Simulation summary

According to HSE06+D3, C12H12N2S2 (space group P-1) (pressure: 3 GPa) has a lattice constant a of 6.389 Å, a b lattice parameter of 6.911 Å, a lattice constant c of 6.952 Å, a ρ of 1.660 g cm⁻³ and a nearest-neighbor distance averaged over all atoms of 1.186 Å. According to DFT-r2SCAN, TiWAlC (space group P-6m2) (under uniaxial strain of +1% in the [1-100] direction) has a lattice constant a of 3.031 Å, a lattice constant c of 13.60 Å, a ρ of 8.361 g cm⁻³, a nearest-neighbor distance averaged over all atoms of 2.280 Å, a shortest center-to-vertex distance in the W coordination polyhedron of 2.126 Å and a largest W–ligand distance in the first coordination shell of 2.133 Å. According to DFT-r2SCAN, IrCu3 (space group C2/m) has a lattice constant a of 8.656 Å, a b lattice parameter of 2.619 Å, a lattice constant c of 4.462 Å, a ρ of 12.84 g cm⁻³, a nearest-neighbor distance averaged over all atoms of 2.569 Å and a β (conventional cell) of 101.7 degrees. According to DFT-PBEsol, MnSnGe (space group I4mm) (all spins aligned parallel) has a lattice constant a of 3.279 Å, a lattice constant c of 9.513 Å, a ρ of 7.995 g cm⁻³ and a nearest-neighbor distance averaged over all atoms of 2.619 Å. According to DFT-r2SCAN, Al4ZrGeS10 (space group Amm2) (-0.5% isotropic strain within the (100) plane) has a lattice constant a of 11.76 Å, a b lattice parameter of 4.751 Å, a lattice constant c of 11.78 Å, a ρ of 2.990 g cm⁻³, a nearest-neighbor distance averaged over all atoms of 2.368 Å and a shortest center-to-vertex distance in the Ge coordination polyhedron of 2.266 Å. When NaLiZnS2 (P-3m1) is measured, the density is 2.885 g/cm³ (calculated from X-ray cell). According to DFT-HSE06, NaLiZnS2 (space group P3m1) has a lattice constant a of 3.956 Å, a lattice constant c of 6.800 Å, a ρ of 2.873 g cm⁻³, a nearest-neighbor distance averaged over all atoms of 2.448 Å, a shortest center-to-vertex distance in the S coordination polyhedron of 2.318 Å and a largest S–ligand distance in the first coordination shell of 2.573 Å. According to r2SCAN+D3(BJ), C12H16NiO2S8 (space group P-1) (pressure: 2 GPa) has a lattice constant a of 7.302 Å, a b lattice parameter of 7.559 Å, a lattice constant c of 8.604 Å, a ρ of 2.010 g cm⁻³, a nearest-neighbor distance averaged over all atoms of 1.294 Å and a shortest center-to-vertex distance in the C coordination polyhedron of 1.087 Å. According to DFT-r2SCAN, YSc4Ir5 (space group P4/mmm) (+0.8% isotropic strain within the (001) plane) (remark: doubtful: the k-mesh, or the interpolation on it, may be too coarse) has a lattice constant a of 3.204 Å, a lattice constant c of 16.99 Å, a shortest center-to-vertex distance in the Y coordination polyhedron of 2.976 Å, a largest Y–ligand distance in the first coordination shell of 3.524 Å and a perpendicular strain ε_⊥ along the (001) normal of -0.498 %.